First-principles data

Q: What does rev-vdW-DF2 give for decomposition of adsorbed CH2C(O)CHCHCHCHCH to adsorbed CH2C(O)CHCHCH and adsorbed C2H2 on the Mo(110) surface (remark: not checked against measurements)?
A: The reaction energy for separately adsorbed reactants and products is -0.92 eV.

Task: estimate the HSE06 on r²SCAN geometries result for an O atom (bonded to 3 Zn; 2.98 Å from the defect) at an O vacancy (charge 0; the missing O was bonded to 4 Zn; nearest metals Zn at 1.5 Å, Zn at 1.9 Å, Zn at 2.2 Å, Zn at 2.3 Å and Zn at 3.3 Å) in amorphous oxide of In and Zn in the atomic ratio 1:3 (remark: such values missed their lab check; a learned potential made the glass; includes a lasting rearrangement of the glass).
Answer: ¹⁷O quadrupolar coupling constant C_Q -3.85 MHz

Q: What does LAK on r²SCAN geometries give for a Ga atom (neighbours O at 1.81, 1.82 and 1.84 Å; nearest metal In at 3.20 Å; 1.93 Å from the defect) with the most spin in its sphere at an O vacancy (charge +1; the missing O was bonded to 2 In and 1 Ga; nearest metals Ga at 1.9 Å, In at 2.0 Å, In at 2.7 Å, In at 3.3 Å and In at 3.5 Å) in amorphous In-Ga oxide (In:Ga = 2:1) (remark: a learned potential made the glass; it may ionize in a larger cell; this form is never the stable one in HSE06)?
A: The s-orbital spin population in the atom's PAW sphere is 0.061 electrons, the p spin population ρ_p inside the atom's PAW sphere is 0.080 electrons and the d-orbital spin population in the atom's PAW sphere is 0.009 electrons.

Q: What does HSE06 on r²SCAN+rVV10 geometries give for a freestanding ZrO2 membrane with (001) faces and 8 cation layers, derived from the monoclinic P21/c polymorph (lateral cell dimensions optimized, as-cut areas used, no adsorbates) (remark: not checked against measurements; the k-mesh can miss a band edge)?
A: The EA (bulk band edge, mean of both faces) is 3.32 eV.

Q: What does PBEsol on HSE06 geometries give for a Fe-for-Ti substitution (Fe_Ti) in rutile (TiO2) (charge 0, spin 2, about D2h symmetry)?
A: The total spin-up minus spin-down population of the Fe atoms is 3.10 electrons, the total spin-up minus spin-down population of the O atoms is 0.71 electrons and the total spin-up minus spin-down population of the Ti atoms is 0.19 electrons.

Task: estimate the r²SCAN result for Ca on Ga's site next to interstitial H in β-Ga2O3 (C2/m) (charge 0, at a 6-fold site of Ga, C1 symmetry, atom: the defect's H, with 1 O as neighbours).
Answer: Einstein frequency along the stiffest axis (all other atoms fixed) 2838 cm-1, middle principal Einstein frequency of the atom with the rest of the lattice held fixed 1294 cm-1 and Einstein wavenumber along the softest principal axis (all other atoms fixed) 912 cm-1

Q: What does r²SCAN+rVV10 give for Au_5 on clean GaAs(110) (lowest-energy 3D or upright configuration)?
A: The shortest Au-Au bond length in the cluster is 2.61 angstrom, the shortest bond length to surface As is 2.38 angstrom, the q_B(cluster) is -0.81 e, the Hirshfeld-partitioned net spin moment on the supported cluster is 0.5 Bohr magnetons and the metal–support adhesion energy of the whole cluster, with the free cluster held in its adsorbed shape (positive if bound) is 6.61 eV.

Task: estimate the TASK on r²SCAN geometries result for 4H-SiC (P63mc) with As on 0.781% of the C sites (3.8×10²⁰ cm⁻³) (periodic array of neutral dopants, site beside 4 Si (hexagonal), at the undoped r2SCAN lattice, site symmetry 3m, no spin-orbit coupling) (remark: not checked against measurements; another form is close in energy, and other methods may prefer it).
Answer: free-electron density normalized to the dopant density (n/N_dop) 1

Q: What does PBE0-D3(BJ)//ωB97X-D3(BJ) give for the gas-phase addition MoOF4 + BCl3 → Mo(BCl2O)ClF4 (remark: not checked against measurements)?
A: The molar reaction enthalpy Δ_rH at T = 298 K is 4.0 kJ mol⁻¹.

Task: estimate the ωB97M(2)//PBE0-D3(BJ) result for the gas-phase reaction [CuEt]2 → 2 CuEt (remark: not checked against measurements; the dimer is a loose pair).
Answer: dissociation enthalpy at 298 K 140.0 kJ mol⁻¹

Q: What does ωB97M-V without VV10//ωB97X-D3(BJ) give for gaseous Co(CO)2 (name: dicarbonylcobalt) (remark: not checked against measurements)?
A: The α_iso (static, electronic) is 11.1 Å3.

Task: estimate the a mean-field microkinetic model on r²SCAN+rVV10//rev-vdW-DF2 (worse than guessing on published processes) result for thermal AB-cycle ALD of CoSi (A = Co2(CO)8, B = SiH3N(CH3)2) on Co/Si-terminated CoSi(100) (doses: 10 Pa for 2 s then 100 Pa for 10 s, with 5 s purges) (remark: this model missed its lab check; growth from the precursor alone may be false; the model has no sink for the precursor's carbon, so any that stays limits growth; saturation is unsure, as dense layers rebuild the surface; the slab's lower magnetic state isn't used; unlimited, CVD-like growth from an endless supply of gas, off the film's composition, with solid C favoured).
Answer: net Co gain per ALD cycle at a substrate temperature of 300 °C 34 atoms/nm², net Si gain per ALD cycle at a substrate temperature of 300 °C 69 atoms/nm², net Co gain per ALD cycle at a substrate temperature of 400 °C 160000 atoms/nm² and net Si gain per ALD cycle at a substrate temperature of 400 °C 310000 atoms/nm²

Q: What does r²SCAN give for interstitial O next to interstitial O in diamond-cubic Ge (Fd-3m) (at the measured lattice, charge 0, atom: O with 2 Ge at 1.79 to 1.81 Å, part of the defect)?
A: The QTAIM atomic charge of O in the ground state is -1.20 e.

Task: estimate the optB86b-vdW on r²SCAN geometries result for an interstitial Ti atom (Ti_i) in cobalt silicide (CoSi2) (Fm-3m) (remark: not checked against measurements).
Answer: Ti defect formation energy (reference: elemental bulk Ti) -1.08 eV

Q: What does transition-state theory on optB88-vdW//r²SCAN+rVV10 give for the reaction Si-H* + Ru(chd)(CO)3 → Si-Ru(CO)3(chd·H)* (Ru(chd)(CO)3 = tricarbonyl(1,3-cyclohexadiene)ruthenium) on H/Si(100)-(2×1) at one H per dimer atom (1.18 nm² periodic slab, gas held at 10 Pa) (remark: r2SCAN+rVV10 missed its lab check on sticking probabilities; the product can fall back, so it assumes a further step that takes 1 s; the saddle may be that of another motion; with estimated vibrations)?
A: The base-10 logarithm of the per-site net rate in s⁻¹ at 150 °C, assuming no competing reactions is -9.9, the base-10 logarithm of the per-site net rate in s⁻¹ at 250 °C, assuming no competing reactions is -10.6, the base-10 logarithm of the per-site net rate in s⁻¹ at 350 °C, assuming no competing reactions is -11.0 and the base-10 logarithm of the per-site net rate in s⁻¹ at 450 °C, assuming no competing reactions is -11.3.

Task: estimate the r²SCAN result for a Si vacancy with added H near the interface of HfO2/SiO2 on Si0.75Ge0.25(001) strained to Si (3.1 Å below interface 1 on the Si0.75Ge0.25 side, top SiO2/Si0.75Ge0.25(001) interface) (remark: one site in one model; the defect moves or rebonds away from this site; an unsure charge correction; not checked against measurements).
Answer: binding energy (positive if bound) relative to interstitial H 6.6 Å into the Si0.75Ge0.25 (Fermi level at the VBM of Si0.75Ge0.25) -0.91 eV, binding energy (positive if bound) relative to interstitial H 6.6 Å into the Si0.75Ge0.25 (Fermi level at mid-gap of Si0.75Ge0.25) -1.70 eV and binding energy (positive if bound) relative to interstitial H 6.6 Å into the Si0.75Ge0.25 (Fermi level at the CBM of Si0.75Ge0.25) -2.82 eV

Q: What does ωB97X-D3(BJ) give for gaseous SiF(OH)⁺ (doublet, cation of: fluoro(hydroxo)silicon)?
A: The r(Si-F) is 1.544 angstrom, the r(Si-O) is 1.568 angstrom and the angle between the Si–F and Si–O bonds is 117 degrees.

Q: What does r²SCAN-D4//ωB97X-D3(BJ) give for the gas-phase dissociative electron attachment e⁻ + (SiMe2OMe)2O → CH3Si(O)(CH3)OSi(CH3)2OCH3 + CH3⁻ (parent molecule: 1,3-dimethoxytetramethyldisiloxane) (remark: not checked against measurements)?
A: The thermochemical threshold E_th(0 K) is 3.75 eV.

Q: What does PW6B95-D3(BJ)//ωB97X-D3(BJ) give for the vapor-phase conversion of AlCl3 and AlH(CH3)2 into AlHCl2 and Al(CH3)2Cl by exchange of ligands (remark: not checked against measurements)?
A: The molar reaction enthalpy Δ_rH at T = 298 K is -27.9 kJ mol⁻¹.

Q: What does DD-PBE0 give for interstitial O in amorphous In-Ga oxide (In:Ga = 1:2) (at a site where it rests at charge 0 as a peroxide ion, with O bonded to Ga at 1.90 Å, Ga at 2.05 Å, and O bonded to Ga at 1.97 Å, Ga at 2.01 Å) (remark: a learned potential made the glass; not checked against measurements, and a related check on crystals missed; a single hole may be bound too weakly; one site in one model; includes a lasting rearrangement of the glass)?
A: The trap depth E_c − E_t (-/0) is 1.31 eV and the trap level E_t − E_v (-/0) is 2.77 eV.

Task: estimate the r²SCAN-D4//ωB97X-D3(BJ) result for the gas-phase ion-pair formation e⁻ + GeMe3(dmae) → GeMe3⁻ + dmae⁺ (rearranged) + e⁻ (dmae: 2-dimethylaminoethoxo) (remark: not checked against measurements).
Answer: thermochemical threshold E_th(0 K) 7.66 eV

Task: estimate the rev-vdW-DF2//r²SCAN+rVV10 result for the reaction Ru(EtCp)2 → Ru(EtCp)* + EtCp* (Ru(EtCp)2 = bis(ethylcyclopentadienyl)ruthenium) at a full inhibitor layer of butylamine (bound by BuNH2 → C4H10N* + ½ H2; 6.1 per nm²) on bare copper(111) (lateral cell area: 1.48 nm²) (remark: not checked against measurements; a surface atom is drawn up, over an unknown barrier; from a constrained structure, not a true saddle; its electronic state is in doubt).
Answer: transition-state level, with the zero of energy at the separated reactants 4.04 eV, ΔE‡ (from the adsorbed state) 4.40 eV and change in transition-state energy on inhibition, inhibited minus uninhibited, most favourable site on each surface 3.94 eV

Task: estimate the r²SCAN+rVV10 result for Be-doped rocksalt ZnO with 16.7% of the cation sites substituted (zero stress, one Zn40Be8O48 special quasirandom structure (SQS)).
Answer: cell volume normalized per cation site 19.00 Å3

Task: estimate the transition-state theory on r²SCAN+rVV10 result for the etch step (*Ge)(*Si)Si(OH)2 + H2O(g) → (*Si)Si(OH)3 + *GeH (H2O breaking the Si-Ge back bond; once the site has reacted with 1 H2O) on (2×1)-reconstructed Si0.5Ge0.5(100) surface with each dimer atom terminated by one hydrogen atom (at the Si that starts bonded to O at 1.64, O at 1.65, Si at 2.36 and Ge at 2.40 Å, whose 2.40 Å bond breaks, 1.22 nm² cell) (remark: this method missed its lab check on barriers; one random arrangement of the alloy).
Answer: log₁₀[r(1 Torr, 25 °C)/s⁻¹] for reaction from the gas phase (r per free site) -9.5, log₁₀[r(1 Torr, 250 °C)/s⁻¹] for reaction from the gas phase (r per free site) -4.8, log₁₀[r(1 Torr, 600 °C)/s⁻¹] for reaction from the gas phase (r per free site) -2.1, log10 of the forward rate constant (s⁻¹) at 25 °C, starting from the adsorbed reactant -6.8, log10 of the forward rate constant (s⁻¹) at 250 °C, starting from the adsorbed reactant 1.0 and log10 of the forward rate constant (s⁻¹) at 600 °C, starting from the adsorbed reactant 5.2